First-principles data

ordered Mg0.25Zn0.75ZrBi (I4mm) by optB86b-vdW (remark: doubtful: it includes the strain energy of another functional's geometry) → energy of mixing from MgZrBi and ZnZrBi in the P4/nmm structure 8.755 meV/atom